DFT results

Cs2Se (space group Pnma), neutral Cs vacancy (4-fold site), 24-atom cell by DFT (r2SCAN) => mean outward shift of the defect site's first shell of neighbours 0.147 Å, largest shift of a host atom 0.427 Å
S5SeZn6 (space group P3m1), neutral vacant S site (site 4 of 5), 36-atom supercell by DFT-PBEsol => mean outward shift of the defect site's first shell of neighbours -0.315 Å, largest shift of a host atom 0.563 Å
Mg2ZnO3 (space group Immm), neutral O vacancy (site 2 of 2), under +1.5% of biaxial strain in the (001) plane ({110} on the underlying cubic axes), 30-atom cell by DFT-PBEsol => mean outward shift of the defect site's first shell of neighbours -0.040 Å, largest shift of a host atom 0.333 Å
InGa2AsSb2 (space group P3m1), neutral As-on-In antisite, 24-atom cell by DFT-PBEsol => mean outward shift of the defect site's first shell of neighbours -0.004 Å, largest shift of a host atom 0.048 Å
NaMnO2 (space group P-1), neutral Na vacancy, 32-atom cell by DFT-PBEsol => mean outward shift of the defect site's first shell of neighbours 0.102 Å, largest shift of a host atom 0.259 Å
MgZn2As2P4 (space group P-42m), neutral As-on-Mg antisite, 36-atom cell by DFT (r2SCAN) => mean outward shift of the defect site's first shell of neighbours -0.001 Å, largest shift of a host atom 0.271 Å
Al2As3Ga4P3 (space group Cm), neutral vacant As site (next to 2 Al and 2 Ga), 36-atom supercell by DFT-PBE => mean outward shift of the defect site's first shell of neighbours -0.189 Å, largest shift of a host atom 0.427 Å
AlCuIr (space group Pmmm), neutral vacant Al site, 24-atom supercell by DFT-PBEsol => mean outward shift of the defect site's first shell of neighbours -0.031 Å, largest shift of a host atom 0.081 Å
Mg4Se3Te (space group P3m1), neutral Se vacancy (site 2 of 3), 32-atom cell by DFT-PBEsol => mean outward shift of the defect site's first shell of neighbours -0.233 Å, largest shift of a host atom 0.515 Å
B4HfTi (space group P6/mmm), neutral vacant B site, 24-atom supercell by DFT (r2SCAN) => mean outward shift of the defect site's first shell of neighbours 0.036 Å, largest shift of a host atom 0.038 Å
SnGe3Si2N8 (space group Pm), neutral N vacancy (site 5 of 8), 28-atom cell by DFT (LDA) => mean outward shift of the defect site's first shell of neighbours -0.001 Å, largest shift of a host atom 0.069 Å
AlGaIn2O6 (space group R3), neutral antisite Ga on the In sublattice (site 1 of 2), 40-atom supercell by DFT-PBE => mean outward shift of the defect site's first shell of neighbours -0.114 Å, largest shift of a host atom 0.183 Å
GeSi4 (space group R3m), neutral vacant Si site (site 7 of 8), 30-atom supercell by DFT-PBEsol => mean outward shift of the defect site's first shell of neighbours -0.382 Å, largest shift of a host atom 0.739 Å
MoSTe3W (space group P3m1), neutral vacant S site, 24-atom supercell by rev-vdW-DF2 => mean outward shift of the defect site's first shell of neighbours 0.020 Å, largest shift of a host atom 0.117 Å
Al3As2P (space group I-4m2), neutral antisite As on the Al sublattice (next to 4 As), 30-atom supercell by DFT (r2SCAN) => mean outward shift of the defect site's first shell of neighbours 0.144 Å, largest shift of a host atom 0.144 Å
Mo7N8W (space group Cm), neutral vacant Mo site (site 4 of 5), 32-atom supercell by DFT-PBE => mean outward shift of the defect site's first shell of neighbours -0.003 Å, largest shift of a host atom 0.133 Å
FeNi (space group Fmmm), neutral vacant Ni site (next to 7 Fe and 5 Ni), 32-atom supercell by DFT-PBEsol => mean outward shift of the defect site's first shell of neighbours -0.026 Å, largest shift of a host atom 0.079 Å
Al6OZr10 (space group P-31m), neutral vacant Zr site (site 3 of 3), 34-atom supercell by DFT-PBE => mean outward shift of the defect site's first shell of neighbours -0.139 Å, largest shift of a host atom 0.225 Å
CTaTi (space group Imma), neutral vacant C site (next to 2 Ta and 4 Ti), 24-atom supercell by DFT-PBEsol => mean outward shift of the defect site's first shell of neighbours 0.020 Å, largest shift of a host atom 0.069 Å
N2TiW (space group Pmm2), neutral antisite Ti on the W sublattice, 32-atom supercell by DFT (r2SCAN) => mean outward shift of the defect site's first shell of neighbours 0.012 Å, largest shift of a host atom 0.028 Å
Co3NiSi8 (space group Cmmm), neutral antisite Si on the Co sublattice (site 1 of 2), 24-atom supercell by DFT-PBE => mean outward shift of the defect site's first shell of neighbours 0.128 Å, largest shift of a host atom 0.131 Å
Al2AsP (space group P3m1), neutral vacant As site, +1.2% biaxial strain in the (0001) plane, 36-atom supercell by DFT-PBE => mean outward shift of the defect site's first shell of neighbours -0.191 Å, largest shift of a host atom 0.291 Å
Sn2CGe (space group R3m), neutral Ge vacancy, 28-atom cell by DFT-PBE => mean outward shift of the defect site's first shell of neighbours -0.360 Å, largest shift of a host atom 0.438 Å
Hf3S2Se2Si4Zr (space group Cm), neutral vacant Hf site (next to 4 S, 1 Se and 4 Si), 48-atom supercell by DFT-PBEsol => mean outward shift of the defect site's first shell of neighbours 0.012 Å, largest shift of a host atom 0.055 Å
C2MnV (space group P-6m2), neutral vacant vanadium site, 36-atom supercell by DFT-PBEsol => mean outward shift of the defect site's first shell of neighbours 0.054 Å, largest shift of a host atom 0.056 Å
Si5Sn (space group P21/m), neutral vacant Si site (site 1 of 5), 24-atom supercell by DFT (r2SCAN) => mean outward shift of the defect site's first shell of neighbours -0.433 Å, largest shift of a host atom 0.741 Å
BiSSc3Se2Te3, neutral vacant Sc site (next to 3 Se and 3 Te) in a sheet, 20-atom supercell by DFT-PBE (remark: doubtful: the cell, or its vacuum, may be too small for this result) => mean outward shift of the defect site's first shell of neighbours 0.266 Å, largest shift of a host atom 0.654 Å
CNTi4 (space group Cmmm), neutral vacant Ti site (next to 1 C and 2 N), 24-atom supercell by DFT (LDA) => mean outward shift of the defect site's first shell of neighbours 0.051 Å, largest shift of a host atom 0.118 Å
ReNCl4 (space group I4), neutral Re vacancy, 24-atom cell by rev-vdW-DF2 => mean outward shift of the defect site's first shell of neighbours -0.996 Å, largest shift of a host atom 1.370 Å
NbRu6Ta (space group C2/m), neutral vacant Ta site, 32-atom supercell by DFT (r2SCAN) => mean outward shift of the defect site's first shell of neighbours -0.087 Å, largest shift of a host atom 0.123 Å
HfN2Ti (space group P2/m), neutral vacant Ti site (site 1 of 2), 24-atom supercell by DFT-PBE => mean outward shift of the defect site's first shell of neighbours 0.099 Å, largest shift of a host atom 0.133 Å
S3Se2Zn5 (space group Cm), neutral antisite S on the Se sublattice (site 1 of 2), 30-atom supercell by DFT-PBE => mean outward shift of the defect site's first shell of neighbours -0.090 Å, largest shift of a host atom 0.105 Å